r²SCAN gives Sc2Mn3Si (No. 194) an electrons per atom (filled shells, Sc 3d) of 1.9, a band centre from the Fermi level (filled shells, Sc 3d) of -1.67 eV, an electrons per atom (filled shells, Mn 3d) of 5.7, a band centre from the Fermi level (filled shells, Mn 3d) of -2.75 eV, an electrons per atom (filled shells, Si 3p) of 3.5 and a band centre from the Fermi level (filled shells, Si 3p) of -3.37 eV.

r²SCAN predicts that Ba3YTi2O9 (No. 164) has an electrons per atom (filled shells, Ba 5p) of 5.9, a band centre from the Fermi level (filled shells, Ba 5p) of -10.51 eV, an electrons per atom (filled shells, Y 4d) of 1.3, a band centre from the Fermi level (filled shells, Y 4d) of -2.53 eV, an electrons per atom (filled shells, Ti 3d) of 2.0 and a band centre from the Fermi level (filled shells, Ti 3d) of -2.78 eV.

r²SCAN+rVV10 gives ZnC2O4·2H2O (No. 15) an electrons per atom (filled shells, Zn 3d) of 10, a band centre from the valence band top (filled shells, Zn 3d) of -3.82 eV, an electrons per atom (filled shells, H 1s) of 0.4, a band centre from the valence band top (filled shells, H 1s) of -7.21 eV, an electrons per atom (filled shells, C 2p) of 1.9 and a band centre from the valence band top (filled shells, C 2p) of -6.56 eV.

r²SCAN+rVV10 gives Ca2EuAsCl3 (No. 123) an electrons per atom (filled shells, Eu 5d) of 1.3, a band centre from the Fermi level (filled shells, Eu 5d) of -4.88 eV, an electrons per atom (filled shells, Eu 4f) of 6.9, a band centre from the Fermi level (filled shells, Eu 4f) of -0.27 eV, an electrons per atom (filled shells, As 4s) of 1.6 and a band centre from the Fermi level (filled shells, As 4s) of -10.80 eV.